First-principles data

InScO3 (space group R32, No. 155) by SevenNet-0 (machine-learned potential) => incompressibility 159 GPa
YInN2 (space group R-3m, No. 166) by DFT (PBE) => lowest zone-center optical phonon frequency (negative if imaginary) 101.8 1/cm, direction-averaged optical dielectric constant 8.951, orientationally averaged refractive index in the long-wavelength limit 2.992
YSc2Al3N6 (space group Amm2, No. 38) by DFT (PBE) (remark: doubtful: it includes the strain energy of another functional's geometry) => enthalpy of formation -1.32 eV atom⁻¹
ordered Cd0.625Zn0.375S (space group Cm, No. 8) by Stillinger-Weber (force field) => modulus of rigidity (Hill average) 34.29 GPa, aggregate Young's modulus Y (VRH) 87.72 GPa, Poisson's ratio (Hill) 0.279, polycrystalline P-wave velocity 4.926 km/s, shear sound speed (polycrystalline) 2.726 km/s, Debye temperature (elastic) 318.8 K